[DFT (r2SCAN)] Bi2CdSe4 (bismuth cadmium selenide) (Fd-3m, #227), (311) surface: surface energy per unit area = 0.3 J/m2
[DFT (r2SCAN)] intermetallic Ni2Ga (Pnma, #62): E_f = -0.3 eV atom⁻¹
[DFT (r2SCAN)] K4PtHf4O12 (potassium platinum hafnium oxide) (P-3m1, #164), (11-22) surface (remark: perhaps lowered by a distortion): surface energy per unit area = 1.2 J/m2
[Boltzmann equation in PET-OMat, on a structure that the potential relaxed and DFT didn't] AlCrO3 (aluminum chromium oxide) (R-3, #148), temperature: 300: orientationally averaged κph at T = 300 K from the BTE with MLIP force constants = 27.13 W m-1 K-1, maximum directional lattice thermal conductivity κ_lat at T = 300 K (BTE with MLIP force constants) = 28.41 W m-1 K-1, phonon thermal conductivity κph in the direction where it is lowest, from the Boltzmann equation with an ML potential at 300 K = 26.49 W m-1 K-1, MLIP-based Boltzmann-transport lattice thermal conductivity anisotropy (highest/lowest direction) at 300 K = 1.07, average isotopically pure lattice thermal conductivity at 300 K (BTE, machine-learning potential) = 27.30 W m-1 K-1, mean relative phonon linewidth at 300 K (BTE, machine-learning potential) = 0.71 %
[a photodiode's simulation (drift-diffusion, with HSE06's gap and AMSET on r2SCAN's bands)] ordered Ga0.5Al0.5N (Pmc21, #26), wavelength: 193, thickness: 2000, diameter: 80, bias: 5, gap: HSE06, bands: semilocal: photodiode f_3dB = 14.08 GHz, QE at 193 nm = 100 %, η × f_3dB = 14.08 GHz, saturation current density J_sat = 1514.2 A/cm²
[DFT (r2SCAN)] MgTa2N3 (P63/mcm): crystal density = 11.60 g/cc, E_hull (compound itself excluded from the hull) = -64 meV atom⁻¹, cohesion energy = 6.74 eV atom⁻¹, DOS at EF = 0.00 per eV per atom
[DFT (r2SCAN)] Bi7Ga2O11 (bismuth gallium oxide) (Aem2, #39), wavelength: 555, thickness: 200: a* (redness/greenness) = 2, color coordinate b* = -6, chroma C* = 6, planar-surface αs = 72 %, visible light transmittance of a film 200 nm thick = 6 %, energy width of the hyperbolic regime = 0.65 eV
[r2SCAN+rVV10] Cs2WSe4 (Pnma): compression modulus = 16 GPa
[hybrid DFT (HSE06)] Pb3Sb4O9 (R3, #146): E_f = -1.2 eV atom⁻¹
[phonons alone in r2SCAN, at 300 K] In7GeO12 (R-3, #148): electronic mean free path ℓ at T = 300 K calculated with r²SCAN = 45.5 nm
[DFT (r2SCAN)] AgBS2 (I-42d, #122): magnetic moment per atom = 0.0 μB per atom
[DFT (r2SCAN)] intermetallic Fe2Ni (Immm, #71): magnetic moment per atom = 2.2 μB per atom
[DFT (r2SCAN)] Be2AlF7 (beryllium aluminum fluoride) (R-3, #148): magnetic moment per atom = 0.0 μB per atom
[hybrid DFT (HSE06)] yttrium heptatantalate (P-6c2, #188): calculated minimum direct band gap = 4.83 eV
[the bands' velocities (r2SCAN, with PBEsol's spin-orbit correction)] CaPtSi (calcium platinum silicide) (P213, #198), spin-orbit: if heavy: bare plasma frequency from the r2SCAN functional, after any correction for spin-orbit effects = 2.73 eV
[DFT (r2SCAN)] GaZn2AsS2 (Cmc21, #36): calculated minimum direct band gap = 2.16 eV